First-principles data

1. bare Ru(0001) versus amorphous HfO2 with 6.7 OH per nm², initial uptake of (1-ethyl-1,4-cyclohexadiene)(ethylbenzene)ruthenium with no inhibitor, precursor at 10 Pa: transition-state theory on rev-vdW-DF2//r2SCAN+rVV10 (no better than guessing on published processes) (remark: this method missed its lab check on sticking probabilities; first steps on ideal surfaces, not a film's selectivity; one patch of a glass that a learned potential made; the limits are for a further step that takes 1 s or no time; this approach missed its lab check on selectivity; uptake on HfO2 may be too low; uptake on Ru(0001) may be too high) lower limit of log10 of the uptake rate on Ru(0001) over that on HfO2 (150 °C) 11.0, lower limit of log10 of the uptake rate on Ru(0001) over that on HfO2 (250 °C) 10.2, lower limit of log10 of the uptake rate on Ru(0001) over that on HfO2 (350 °C) 9.6, upper limit of log10 of the uptake rate on Ru(0001) over that on HfO2 (150 °C) 14.1, upper limit of log10 of the uptake rate on Ru(0001) over that on HfO2 (250 °C) 15.3, upper limit of log10 of the uptake rate on Ru(0001) over that on HfO2 (350 °C) 16.1